formula	symmetry	case	functional	remark	result
ruthenium aluminide (RuAl)	Pm-3m	free-standing (111) slab, 0.78 nm thick,, 9 atomic planes, Al termination on each side, ordered Cl adsorption on the top surface at 6.5 atoms nm⁻², [1-21] transport at 300 K	r2SCAN meta-GGA	not checked against measurements	ballistic conductance per unit width G/W 5.15 G₀/nm; ballistic conductance per unit cross-sectional area 0.514 ×10¹⁵ S/m²; ballistic conductance per unit area relative to bulk 0.376; relative conductivity σ/σ_bulk (constant-τ approximation, same τ for both) 0.225; ballistic conductance normalised by that of the bare film for the same transport direction 1.03
rhodium metal (Rh)	Fm-3m	free-standing (111) slab, 1.76 nm thick,, thickness: 8 atomic layers, top-side adsorbate: ordered H at 8 atoms/nm², temperature: 300 K, transport direction: [1-21]	RPBE on rescaled r²SCAN geometries	not checked against measurements; functionals differ widely on its moments	ballistic conductance per unit width G/W 37.8 G₀/nm; ballistic conductance per unit cross-sectional area 1.64 ×10¹⁵ S/m²; ballistic conductance per unit area relative to bulk 0.729; relative conductivity σ/σ_bulk (constant-τ approximation, same τ for both) 0.555
Al3Sc	Pm-3m	free-standing 0.94 nm thick (111) film, 4 atomic layers, 300 K, current along [1-21]	RPBE on rescaled r²SCAN geometries	not checked against measurements	ballistic electrical conductance per unit width with a rigid -0.2 eV shift of the Fermi level 4.59 G₀/nm; ballistic electrical conductance per unit width with a rigid -0.1 eV shift of the Fermi level 5.50 G₀/nm; ballistic electrical conductance per unit width with a rigid +0.1 eV shift of the Fermi level 5.60 G₀/nm; ballistic electrical conductance per unit width with a rigid +0.2 eV shift of the Fermi level 4.82 G₀/nm
iridium (Ir)	Fm-3m	free-standing (100) slab, 1.35 nm thick,, 7 monolayers, 300 K, transport along [011]	PBEsol on rescaled r²SCAN geometries	not checked against measurements	ballistic electrical conductance per unit width with a rigid -0.2 eV shift of the Fermi level 31.3 G₀/nm; ballistic electrical conductance per unit width with a rigid -0.1 eV shift of the Fermi level 30.4 G₀/nm; ballistic electrical conductance per unit width with a rigid +0.1 eV shift of the Fermi level 29.9 G₀/nm; ballistic electrical conductance per unit width with a rigid +0.2 eV shift of the Fermi level 30.7 G₀/nm
copper (Cu)	Fm-3m	free-standing (111) slab, 0.62 nm thick,, thickness: 3 atomic layers, top-side adsorbate: ordered Cl at 9 atoms/nm², temperature: 300 K, transport direction: [10-1]	r2SCAN meta-GGA	not checked against measurements; the adsorbed atoms are so close that they probably repel and overlap	ballistic conductance per unit width G/W 6.90 G₀/nm; ballistic conductance per unit cross-sectional area 0.863 ×10¹⁵ S/m²; ballistic conductance per unit area relative to bulk 0.735; relative conductivity σ/σ_bulk (constant-τ approximation, same τ for both) 0.530; ballistic conductance normalised by that of the bare film for the same transport direction 0.663
titanium aluminide (TiAl)	P4/mmm	free-standing (001) slab, 3.05 nm thick,, indices of the four-atom cell, 15 atomic layers, both faces Al-terminated, 300 K, current along [1-10]	r2SCAN meta-GGA	not checked against measurements	ballistic conductance per unit width G/W 28.2 G₀/nm; ballistic conductance per unit cross-sectional area 0.716 ×10¹⁵ S/m²; ballistic conductance per unit area relative to bulk 0.851; relative conductivity σ/σ_bulk (constant-τ approximation, same τ for both) 0.780
Ru	P63/mmc	free-standing 1.07 nm thick (0001) film, 5 atomic layers, 300 K, current along [11-20]	r2SCAN meta-GGA	not checked against measurements	ballistic conductance per unit width G/W 24.3 G₀/nm; ballistic conductance per unit cross-sectional area 1.77 ×10¹⁵ S/m²; ballistic conductance per unit area relative to bulk 1.21; relative conductivity σ/σ_bulk (constant-τ approximation, same τ for both) 1.02
AlIr	Pm-3m	free-standing (110) slab, 0.64 nm thick,, 3 monolayers, 300 K, transport along [1-10]	RPBE on rescaled r²SCAN geometries	not checked against measurements	ballistic electrical conductance per unit width with a rigid -0.2 eV shift of the Fermi level 7.22 G₀/nm; ballistic electrical conductance per unit width with a rigid -0.1 eV shift of the Fermi level 7.22 G₀/nm; ballistic electrical conductance per unit width with a rigid +0.1 eV shift of the Fermi level 6.76 G₀/nm; ballistic electrical conductance per unit width with a rigid +0.2 eV shift of the Fermi level 6.87 G₀/nm
Co	Fm-3m	free-standing 1.8 nm thick (111) film, 9 atomic layers, 300 K, current along [10-1]	DFT (PBEsol)	not checked against measurements; a lower magnetic state may have been missed	ballistic electrical conductance per unit width with a rigid -0.2 eV shift of the Fermi level 27.7 G₀/nm; ballistic electrical conductance per unit width with a rigid -0.1 eV shift of the Fermi level 28.5 G₀/nm; ballistic electrical conductance per unit width with a rigid +0.1 eV shift of the Fermi level 31.3 G₀/nm; ballistic electrical conductance per unit width with a rigid +0.2 eV shift of the Fermi level 32.4 G₀/nm
gold (Au)	Fm-3m	free-standing (111) slab, 1.19 nm thick,, 5 monolayers, 300 K, transport along [10-1]	r2SCAN meta-GGA	not checked against measurements	ballistic conductance per unit width G/W 14.3 G₀/nm; ballistic conductance per unit cross-sectional area 0.933 ×10¹⁵ S/m²; ballistic conductance per unit area relative to bulk 1.03; relative conductivity σ/σ_bulk (constant-τ approximation, same τ for both) 0.995
elemental silver (Ag)	Fm-3m	free-standing (111) slab, 1.42 nm thick,, 6 monolayers, 300 K, transport along [10-1]	RPBE on rescaled r²SCAN geometries	not checked against measurements	ballistic electrical conductance per unit width with a rigid -0.2 eV shift of the Fermi level 15.8 G₀/nm; ballistic electrical conductance per unit width with a rigid -0.1 eV shift of the Fermi level 16.2 G₀/nm; ballistic electrical conductance per unit width with a rigid +0.1 eV shift of the Fermi level 16.5 G₀/nm; ballistic electrical conductance per unit width with a rigid +0.2 eV shift of the Fermi level 16.5 G₀/nm
molybdenum disilicide (MoSi2)	I4/mmm	free-standing (001) slab, 0.78 nm thick,, 6 atomic layers, Si termination top and bottom, bulk-truncated d_12(Si–Mo) = 1.29 Å, ordered Cl adatoms (9.7 nm⁻²) on the top face only, 300 K, I ∥ [010]	RPBE on rescaled r²SCAN geometries	not checked against measurements; the adsorbed atoms are so close that they probably repel and overlap	ballistic conductance per unit width G/W 6.06 G₀/nm; ballistic conductance per unit cross-sectional area 0.596 ×10¹⁵ S/m²; ballistic conductance per unit area relative to bulk 5.34; relative conductivity σ/σ_bulk (constant-τ approximation, same τ for both) 3.26
rhodium aluminide (RhAl)	Pm-3m	free-standing (110) slab, 1.05 nm thick,, thickness: 5 atomic layers, top-side adsorbate: ordered Cl at 8 atoms/nm², temperature: 300 K, transport direction: [001]	RPBE on rescaled r²SCAN geometries	not checked against measurements; the adsorbed atoms are so close that they probably repel and overlap	ballistic electrical conductance per unit width with a rigid -0.2 eV shift of the Fermi level 8.77 G₀/nm; ballistic electrical conductance per unit width with a rigid -0.1 eV shift of the Fermi level 8.18 G₀/nm; ballistic electrical conductance per unit width with a rigid +0.1 eV shift of the Fermi level 7.57 G₀/nm; ballistic electrical conductance per unit width with a rigid +0.2 eV shift of the Fermi level 6.74 G₀/nm
osmium (Os)	P63/mmc	free-standing (0001) slab, 0.22 nm thick,, conduction along [11-20] at 300 K, thickness of 1 atomic plane	r2SCAN meta-GGA	not checked against measurements; the relaxation wasn't fully converged; magnetic here, unlike the bulk, perhaps spuriously; functionals differ widely on its moments; a lower magnetic state may have been missed	ballistic conductance per unit width G/W 9.19 G₀/nm; ballistic conductance per unit cross-sectional area 3.30 ×10¹⁵ S/m²; ballistic conductance per unit area relative to bulk 2.81; relative conductivity σ/σ_bulk (constant-τ approximation, same τ for both) 3.31; percentage of ballistic conductance carried by majority-spin electrons 43 %
CuAl2	I4/mcm	free-standing 0.99 nm thick (110) film, 9 atomic layers, both faces Al-terminated and cut 1.35 Å above the next Al layer, with 4.9 F atoms/nm² adsorbed in an ordered layer on the top face, 300 K, current along [1-1-1]	RPBE on rescaled r²SCAN geometries	not checked against measurements	ballistic conductance per unit width G/W 7.96 G₀/nm; ballistic conductance per unit cross-sectional area 0.611 ×10¹⁵ S/m²; ballistic conductance per unit area relative to bulk 0.629; relative conductivity σ/σ_bulk (constant-τ approximation, same τ for both) 0.405; ballistic conductance normalised by that of the bare film for the same transport direction 0.633
Pt	Fm-3m	free-standing 4.07 nm thick (111) film, 18 atomic layers, 300 K, current along [1-21]	RPBE on rescaled PBEsol geometries	not checked against measurements	ballistic conductance per unit width G/W 90.9 G₀/nm; ballistic conductance per unit cross-sectional area 1.70 ×10¹⁵ S/m²; ballistic conductance per unit area relative to bulk 0.831; relative conductivity σ/σ_bulk (constant-τ approximation, same τ for both) 0.714
nickel monosilicide (NiSi)	Pnma	free-standing (100) slab, 0.77 nm thick,, 12 atomic layers, Si termination top and bottom, bulk-truncated d_12(Si–Ni) = 0.87 Å, ordered H adatoms (5.4 nm⁻²) on the top face only, 300 K, I ∥ [001]	RPBE on rescaled r²SCAN geometries	not checked against measurements	ballistic conductance per unit width G/W 4.50 G₀/nm; ballistic conductance per unit cross-sectional area 0.447 ×10¹⁵ S/m²; ballistic conductance per unit area relative to bulk 0.913; relative conductivity σ/σ_bulk (constant-τ approximation, same τ for both) 0.339; ballistic conductance normalised by that of the bare film for the same transport direction 1.17
molybdenum (Mo)	Im-3m	free-standing (111) slab, 0.73 nm thick,, thickness: 8 atomic layers, top-side adsorbate: ordered N at 5.8 atoms/nm², temperature: 300 K, transport direction: [1-21]	PBEsol on rescaled r²SCAN geometries	not checked against measurements	ballistic conductance per unit width G/W 4.13 G₀/nm; ballistic conductance per unit cross-sectional area 0.443 ×10¹⁵ S/m²; ballistic conductance per unit area relative to bulk 0.346; relative conductivity σ/σ_bulk (constant-τ approximation, same τ for both) 0.109; ballistic conductance normalised by that of the bare film for the same transport direction 0.579
titanium disilicide (TiSi2)	Cmcm	free-standing (010) slab, 0.9 nm thick,, [100] transport at 300 K, 6 atomic layers, two Si-terminated surfaces with an as-cut outer Si–Ti interlayer distance of 1.99 Å	PBEsol on rescaled r²SCAN geometries	not checked against measurements	ballistic conductance per unit width G/W 9.78 G₀/nm; ballistic conductance per unit cross-sectional area 0.846 ×10¹⁵ S/m²; ballistic conductance per unit area relative to bulk 2.23; relative conductivity σ/σ_bulk (constant-τ approximation, same τ for both) 1.76
NiAl	Pm-3m	free-standing 0.72 nm thick (100) film, 5 atomic layers, both faces Al-terminated, with 6.1 H atoms/nm² adsorbed in an ordered layer on the top face, 300 K, current along [011]	PBEsol on rescaled r²SCAN geometries	not checked against measurements	ballistic conductance per unit width G/W 7.92 G₀/nm; ballistic conductance per unit cross-sectional area 0.858 ×10¹⁵ S/m²; ballistic conductance per unit area relative to bulk 0.832; relative conductivity σ/σ_bulk (constant-τ approximation, same τ for both) 0.871
W	Im-3m	free-standing 1.19 nm thick (111) film, 13 atomic layers, 300 K, current along [10-1]	RPBE on rescaled r²SCAN geometries	not checked against measurements	ballistic conductance per unit width G/W 7.37 G₀/nm; ballistic conductance per unit cross-sectional area 0.476 ×10¹⁵ S/m²; ballistic conductance per unit area relative to bulk 0.580; relative conductivity σ/σ_bulk (constant-τ approximation, same τ for both) 0.247
cobalt disilicide (CoSi2)	Fm-3m	free-standing (111) slab, 3.07 nm thick,, 30 atomic layers, Si termination top and bottom, bulk-truncated d_12(Si–Co) = 0.77 Å, ordered N adatoms (8.2 nm⁻²) on the top face only, 300 K, I ∥ [1-21]	RPBE on rescaled r²SCAN geometries	not checked against measurements	ballistic conductance per unit width G/W 27.3 G₀/nm; ballistic conductance per unit cross-sectional area 0.681 ×10¹⁵ S/m²; ballistic conductance per unit area relative to bulk 0.853; relative conductivity σ/σ_bulk (constant-τ approximation, same τ for both) 0.654; ballistic conductance normalised by that of the bare film for the same transport direction 0.921
MoP	P-6m2	free-standing 0.84 nm thick (10-10) film, 6 atomic layers, unlike faces with the top one P-terminated, with 9.7 F atoms/nm² adsorbed in an ordered layer on the top face, 300 K, current along [1-210]	RPBE on rescaled r²SCAN geometries	not checked against measurements	ballistic electrical conductance per unit width with a rigid -0.2 eV shift of the Fermi level 6.51 G₀/nm; ballistic electrical conductance per unit width with a rigid -0.1 eV shift of the Fermi level 6.81 G₀/nm; ballistic electrical conductance per unit width with a rigid +0.1 eV shift of the Fermi level 7.80 G₀/nm; ballistic electrical conductance per unit width with a rigid +0.2 eV shift of the Fermi level 6.82 G₀/nm
tantalum mononitride (TaN)	P-6m2	free-standing (10-10) slab, 0.51 nm thick,, Ta-terminated upper face, dissimilar lower face, 4 atomic layers, I ∥ [0001] at 300 K	RPBE on rescaled r²SCAN geometries	not checked against measurements; a lower magnetic state may have been missed	ballistic electrical conductance per unit width with a rigid -0.2 eV shift of the Fermi level 6.86 G₀/nm; ballistic electrical conductance per unit width with a rigid -0.1 eV shift of the Fermi level 5.32 G₀/nm; ballistic electrical conductance per unit width with a rigid +0.1 eV shift of the Fermi level 4.39 G₀/nm; ballistic electrical conductance per unit width with a rigid +0.2 eV shift of the Fermi level 4.57 G₀/nm